Calculated properties

Within ωB97M-V/C-PCM//B3LYP-D4, the aqueous cleavage of the Zr-O bond of Zr(OH)2F-OZr(OH)3 (a cluster model of ZrO2) by H3PO4 (3 further explicit waters, etchant at 1 mol/L, a path on which the metal first binds the new group) (remark: this method missed its lab check; the change with temperature is unreliable; the metal has fewer neighbors than in many solids, so may react far more easily than its film; the metal may hold too few waters; ωB97M-V's barriers on metals are below measured ones; forms with a further bridge, which can be much lower, were left out) is found to have a per-bond log10 TST rate (rate in s⁻¹) for 1 M etchant at T = 80 °C of 3.1 and a per-bond log10 TST rate (rate in s⁻¹) for 1 M etchant at T = 160 °C of 4.9.
Within PBE0-D3(BJ)/SMD//B3LYP-D4, the aqueous cleavage of the Ge-O bond of GeH2(GeH3)-OH (a cluster model of germanium) by F⁻ (3 further explicit waters, etchant at 1 mol/L, associative path) (remark: this method missed its lab check; rough, as its top isn't a saddle) is found to have a per-bond log10 TST rate (rate in s⁻¹) for 1 M etchant at T = 25 °C of -1.7.
Si-N bond breaking in silicon nitride (modeled by the cluster Si(OH)3-NHSi(OH)3) by an aqueous F⁻/NH4⁺ etchant (associative reaction path, 1 M etchant as a preformed complex, 3 added explicit waters) was studied in r2SCAN-D4/SMD//B3LYP-D4 (remark: this method missed its lab check; the change with temperature is unreliable; ωB97M-V's Si-N barriers are far below those from measured etch rates), where its log10 k (Eyring, per bond, k in s⁻¹, 80 °C, 1 M preassociated etchant) equals 6.8.
Within LC-ωPBE-D3(BJ)/SMD//B3LYP-D4, the aqueous cleavage of the Si-O bond of Si(OH)2-O in the ring Si(OH)2O(SiH2O) (a cluster model of strained SiO2) by HF2⁻ with NH4⁺ (3 further explicit waters, etchant at 1 mol/L, its parts already together, associative path) (remark: this method missed its lab check; the change with temperature is unreliable) is found to have a log10 k (Eyring, per bond, k in s⁻¹, 80 °C, 1 M preassociated etchant) of 7.0.
the cleavage of the Si–N bond in the cluster model Si(OSiH3)2(NH2)–NHSiH3 of silicon oxynitride by OH⁻ and N(CH3)4⁺ in water (associative reaction path, 1 M etchant as a preformed complex, 3 added explicit waters) was studied in PBE0-D3(BJ)/SMD//B3LYP-D4 (remark: this method missed its lab check; the change with temperature is unreliable; probably overstates the barrier, as another protonated group would leave first; ωB97M-V's Si-N barriers are far below those from measured etch rates), where its log10 k (Eyring, per bond, k in s⁻¹, 80 °C, 1 M preassociated etchant) equals 4.2.
Within LC-ωPBE-D3(BJ)/SMD//B3LYP-D4, the aqueous cleavage of the Al-N bond of Al(OH)2(H2O)-NH2 (a cluster model of AlN) by HF (3 further explicit waters, etchant at 1 mol/L, a path on which the metal first binds the new group) (remark: this method missed its lab check; the change with temperature is unreliable; the metal has fewer neighbors than in many solids, so may react far more easily than its film; the metal may hold too few waters; ωB97M-V's barriers on metals are below measured ones) is found to have a per-bond log10 TST rate (rate in s⁻¹) for 1 M etchant at T = 80 °C of 7.3.
the aqueous cleavage of the Si-N bond of Si(SiH3)(NH2)2-NHSiH3 (a cluster model of silicon-rich nitride) by HF with H3O⁺ (associative reaction path, 1 M etchant as a preformed complex, 3 added explicit waters) was studied in PBE0-D3(BJ)/SMD//B3LYP-D4 (remark: this method missed its lab check; the change with temperature is unreliable; probably overstates the barrier, as another protonated group would leave first; ωB97M-V's Si-N barriers are far below those from measured etch rates), where its log10 k (Eyring, per bond, k in s⁻¹, 80 °C, 1 M preassociated etchant) equals 6.6.
Sc–O bond cleavage in Sc(OH)F(H2O)-OSc(OH)2(H2O) (a cluster model of Sc2O3) by F⁻ in aqueous solution (extra explicit waters: 3, etchant: 1 M, path: new group binds to the metal first) was studied in r2SCAN-D4/SMD//B3LYP-D4 (remark: this method missed its lab check; the change with temperature is unreliable; the metal has fewer neighbors than in many solids, so may react far more easily than its film; the metal may hold too few waters; ωB97M-V's barriers on metals are below measured ones; forms with a further bridge, which can be much lower, were left out), where its per-bond log10 TST rate (rate in s⁻¹) for 1 M etchant at T = 80 °C equals 7.0.
Within ωB97M-V/C-PCM//B3LYP-D4, acidic Al–O hydrolysis (cluster: AlCl2(H2O)-OAl(OH)2(H2O), model for: Al2O3, etchant: aq. H3O⁺) (1 M etchant, +3 explicit H2O, hydrolytic cleavage) (remark: this method missed its lab check; the change with temperature is unreliable; the metal has fewer neighbors than in many solids, so may react far more easily than its film; the metal may hold too few waters; ωB97M-V's barriers on metals are below measured ones; forms with a further bridge, which can be much lower, were left out) is found to have a per-bond log10 TST rate (rate in s⁻¹) for 1 M etchant at T = 80 °C of 8.4 and a per-bond log10 TST rate (rate in s⁻¹) for 1 M etchant at T = 160 °C of 9.4.
Within PBE0-D3(BJ)/SMD//B3LYP-D4, Zr–N bond scission by HCl(aq) in the ZrF3-NH2 cluster model of an oxidized Zr nitride surface (via initial addition of the incoming ligand to the metal, 1 M etchant as a preformed complex, 3 added explicit waters) (remark: this method missed its lab check; the change with temperature is unreliable; the metal has fewer neighbors than in many solids, so may react far more easily than its film; the metal may hold too few waters; ωB97M-V's barriers on metals are below measured ones) is found to have a log10 k (Eyring, per bond, k in s⁻¹, 80 °C, 1 M preassociated etchant) of 5.8.
Within DLPNO-CCSD(T)/CBS//B3LYP-D4 plus ωB97M-V/SMD solvation, the aqueous cleavage of the Si-O bond of Si(OSiH3)(OH)2-OH (a cluster model of SiO2) by HF with HCl (3 further explicit waters, etchant at 1 mol/L, its parts already together, associative path) (remark: this method missed its lab check; the change with temperature is unreliable) is found to have a log10 k (Eyring, per bond, k in s⁻¹, 80 °C, 1 M preassociated etchant) of 1.7.
Within r2SCAN-D4/SMD//B3LYP-D4, the aqueous cleavage of the Si-Ge bond of Si(GeH3)(OH)F-GeH3 (a cluster model of SiGe) by HF (3 further explicit waters, etchant at 1 mol/L, associative path) (remark: this method missed its lab check; the change with temperature is unreliable; ωB97M-V's barriers for Ge and SiGe are far above those from measured etch rates) is found to have a per-bond log10 TST rate (rate in s⁻¹) for 1 M etchant at T = 80 °C of 3.2.
the wet-etch step in which aqueous HF2⁻ breaks the Hf-O bond of the HfO2 cluster model Hf(OH)F2-OHf(OH)3 (extra explicit waters: 3, etchant: 1 M, path: new group binds to the metal first) was studied in r2SCAN-D4/SMD//B3LYP-D4 (remark: this method missed its lab check; the change with temperature is unreliable; the metal has fewer neighbors than in many solids, so may react far more easily than its film; the metal may hold too few waters; ωB97M-V's barriers on metals are below measured ones; forms with a further bridge, which can be much lower, were left out), where its per-bond log10 TST rate (rate in s⁻¹) for 1 M etchant at T = 80 °C equals 4.3.
the breaking of the Si-O bond of Si(OH)3-OH with H3PO4 as the aqueous etchant (2 additional explicit water molecules, 1 M etchant, associative mechanism) was studied in LC-ωPBE-D3(BJ)/SMD//B3LYP-D4 (remark: this method missed its lab check; the change with temperature is unreliable), where its per-bond log10 TST rate (rate in s⁻¹) for 1 M etchant at T = 80 °C equals 3.6 and its per-bond log10 TST rate (rate in s⁻¹) for 1 M etchant at T = 160 °C equals 3.4.
Within r2SCAN-D4/SMD//B3LYP-D4, oxidative attack by H2SO5 on the Si–H bond of SiH3-H in water (3 additional explicit water molecules, 1 M preassociated etchant, single-step oxidation) (remark: this method missed its lab check; the change with temperature is unreliable; B3LYP-D4 and ωB97M-V disagree, so the saddle may be misplaced) is found to have a log10 k (Eyring, per bond, k in s⁻¹, 80 °C, 1 M preassociated etchant) of -1.2 and a log10 k (Eyring, per bond, k in s⁻¹, 130 °C, 1 M preassociated etchant) of -0.3.
the reaction of NH2O⁻(aq) with the low-k SiOCH model cluster Si(OSiH3)(OH)2-CH3 that cleaves the Si–C bond (3 additional explicit water molecules, 1 M etchant, associative mechanism) was studied in PBE0-D3(BJ)/SMD//B3LYP-D4 (remark: this method missed its lab check; the change with temperature is unreliable; B3LYP-D4 and ωB97M-V disagree, so the saddle may be misplaced), where its per-bond log10 TST rate (rate in s⁻¹) for 1 M etchant at T = 80 °C equals -10.0.
Within PBE0-D3(BJ)/SMD//B3LYP-D4, Ge-Si bond oxidation by H2O2 + HF in water (SiGe, cluster model GeH2(OH)-SiH3) (stepwise oxidation mechanism, with 3 additional explicit waters, etchant as a preformed complex at 1 M) (remark: this method missed its lab check; the change with temperature is unreliable; ωB97M-V's barriers for Ge and SiGe are far above those from measured etch rates) is found to have a log10 k (Eyring, per bond, k in s⁻¹, 80 °C, 1 M preassociated etchant) of -0.2.
Within LC-ωPBE-D3(BJ)/SMD//B3LYP-D4, the wet-etch step in which aqueous HF2⁻ breaks the Ge-O bond of the GeO2 cluster model GeF3-OGe(OH)3 (3 additional explicit water molecules, 1 M etchant, associative mechanism) (remark: this method missed its lab check; the change with temperature is unreliable) is found to have a per-bond log10 TST rate (rate in s⁻¹) for 1 M etchant at T = 80 °C of 5.3.
Within LC-ωPBE-D3(BJ)/SMD//B3LYP-D4, the aqueous-phase oxidation of Zn(OH)(H2O)2-TeH (a model cluster for ZnTe) with Br2 at the Zn-Te bond (stepwise oxidation mechanism, 3 additional explicit waters, etchant concentration 1 mol/L) (remark: this method missed its lab check; the change with temperature is unreliable; the metal has fewer neighbors than in many solids, so may react far more easily than its film; the metal may hold too few waters; ωB97M-V's barriers on metals are below measured ones) is found to have a per-bond log10 TST rate (rate in s⁻¹) for 1 M etchant at T = 80 °C of 9.0.
the aqueous oxidation of the Si-Si bond of SiH3-SiH3 (a cluster model of silicon) by H2SO5 (3 further explicit waters, etchant at 1 mol/L, its parts already together, one-step oxidation) was studied in ωB97M-V/C-PCM//B3LYP-D4 (remark: this method missed its lab check; the change with temperature is unreliable; another saddle is lower in this method), where its log10 k (Eyring, per bond, k in s⁻¹, 80 °C, 1 M preassociated etchant) equals -11.1 and its log10 k (Eyring, per bond, k in s⁻¹, 130 °C, 1 M preassociated etchant) equals -9.1.
Within PBE0-D3(BJ)/SMD//B3LYP-D4, the aqueous oxidation of the Si-H bond of Si(OH)3-H by H2O2 with HF (3 further explicit waters, etchant at 1 mol/L, its parts already together, multistep oxidation) (remark: this method missed its lab check; the change with temperature is unreliable) is found to have a log10 k (Eyring, per bond, k in s⁻¹, 80 °C, 1 M preassociated etchant) of -3.0.
Within LC-ωPBE-D3(BJ)/SMD//B3LYP-D4, the aqueous-phase hydrolysis of the Si-Ge linkage by water in the Si(GeH3)(OH)2-GeH3 cluster representing SiGe (+6 explicit H2O, pure H2O, associative) (remark: this method missed its lab check; the change with temperature is unreliable; ωB97M-V's barriers for Ge and SiGe are far above those from measured etch rates) is found to have a log10 of the Eyring rate constant per bond (s⁻¹) in pure water at 80 °C of -1.4 and a log10 of the Eyring rate constant per bond (s⁻¹) in pure water at 160 °C of -0.8.
Within ωB97M-V/C-PCM//B3LYP-D4, the aqueous-phase oxidation of SiH(GeH3)(OH)-GeH3 (a model cluster for SiGe) with H2SO5 at the Si-Ge bond (stepwise oxidation mechanism, with 3 additional explicit waters, etchant as a preformed complex at 1 M) (remark: this method missed its lab check; the change with temperature is unreliable; probably too high, as this functional overestimates saddles with a long O-O bond; ωB97M-V's barriers for Ge and SiGe are far above those from measured etch rates) is found to have a log10 k (Eyring, per bond, k in s⁻¹, 80 °C, 1 M preassociated etchant) of -3.9 and a log10 k (Eyring, per bond, k in s⁻¹, 130 °C, 1 M preassociated etchant) of -2.9.
Within ωB97M-V/C-PCM//B3LYP-D4, the Si(OSiH3)2(SiH3)-H + H2O2 + NH3 reaction in water oxidizing the Si-H bond (cluster model of silicon's native oxide) (stepwise oxidation mechanism, with 3 additional explicit waters, etchant as a preformed complex at 1 M) (remark: this method missed its lab check; the change with temperature is unreliable; probably too high, as this functional overestimates saddles with a long O-O bond) is found to have a log10 k (Eyring, per bond, k in s⁻¹, 80 °C, 1 M preassociated etchant) of -2.1.
the aqueous cleavage of the Si-Br bond of Si(SiH3)3-Br (a cluster model of silicon after a halogen's etch) by HF (6 further explicit waters, etchant at 1 mol/L, associative path) was studied in PBE0-D3(BJ)/SMD//B3LYP-D4 (remark: this method missed its lab check; the change with temperature is unreliable; rough, as its top isn't a saddle), where its per-bond log10 TST rate (rate in s⁻¹) for 1 M etchant at T = 80 °C equals 5.9.
Within ωB97M-V/C-PCM//B3LYP-D4, F⁻-induced rupture of the Si–Si bond in the model silicon cluster SiH(SiH3)(OH)-SiH3 in water with NH4⁺ present (associative reaction path, 1 M etchant as a preformed complex, 3 added explicit waters) (remark: this method missed its lab check; the change with temperature is unreliable) is found to have a log10 k (Eyring, per bond, k in s⁻¹, 80 °C, 1 M preassociated etchant) of 3.0.
Within LC-ωPBE-D3(BJ)/SMD//B3LYP-D4, the reaction of H3PO4 with Si(OH)3–N(CH3)SiH3 (model compound for SiCN) that cleaves the Si–N linkage in aqueous solution (3 additional explicit water molecules, 1 M etchant, associative mechanism) (remark: this method missed its lab check; the change with temperature is unreliable; ωB97M-V's Si-N barriers are far below those from measured etch rates) is found to have a per-bond log10 TST rate (rate in s⁻¹) for 1 M etchant at T = 80 °C of 6.2 and a per-bond log10 TST rate (rate in s⁻¹) for 1 M etchant at T = 160 °C of 5.3.
Within ωB97M-V/C-PCM//B3LYP-D4, the oxidation of the Si-Si linkage in Si(OH)3-SiH2SiH3 (a molecular model of silicon) in aqueous media with H2O2 as the oxidant (stepwise oxidation mechanism, 3 additional explicit waters, etchant concentration 1 mol/L) (remark: this method missed its lab check; the change with temperature is unreliable) is found to have a per-bond log10 TST rate (rate in s⁻¹) for 1 M etchant at T = 80 °C of -5.1.
the oxidative attack of H2O2 together with HF on the Si–Si bond of the silicon model cluster SiH(SiH3)(OH)-SiH3 in water (3 additional explicit water molecules, 1 M preassociated etchant, single-step oxidation) was studied in r2SCAN-D4/SMD//B3LYP-D4 (remark: this method missed its lab check; the change with temperature is unreliable), where its log10 k (Eyring, per bond, k in s⁻¹, 80 °C, 1 M preassociated etchant) equals 2.5.
the aqueous cleavage of the Si-H bond of SiH(SiH3)2-H (a cluster model of silicon) by OH⁻ (2 further explicit waters, etchant at 1 mol/L, associative path) was studied in ωB97M-V/C-PCM//B3LYP-D4 (remark: this method missed its lab check; the change with temperature is unreliable; rough, as its top isn't a saddle), where its per-bond log10 TST rate (rate in s⁻¹) for 1 M etchant at T = 80 °C equals 5.0.
Within ωB97M-V/SMD//B3LYP-D4, the rupture of the Zr–N linkage of ZrF3-NHZr(OH)3, a molecular model of the oxidised zirconium nitride surface, by the F⁻ anion in aqueous medium (extra explicit waters: 3, etchant: 1 M, path: new group binds to the metal first) (remark: this method missed its lab check; the metal has fewer neighbors than in many solids, so may react far more easily than its film; the metal may hold too few waters; ωB97M-V's barriers on metals are below measured ones; forms with a further bridge, which can be much lower, were left out) is found to have a per-bond log10 TST rate (rate in s⁻¹) for 1 M etchant at T = 25 °C of -0.6.
the HF2⁻ etching of the Si-H bond of the Si(CH3)3-H cluster (model for H-rich SiC or SiCO) in water (with 3 extra water molecules treated explicitly, 1 mol L⁻¹ etchant, direct pathway involving no adduct) was studied in DLPNO-CCSD(T)/CBS//B3LYP-D4 plus ωB97M-V/SMD solvation (remark: this method missed its lab check; the change with temperature is unreliable), where its per-bond log10 TST rate (rate in s⁻¹) for 1 M etchant at T = 80 °C equals -3.6.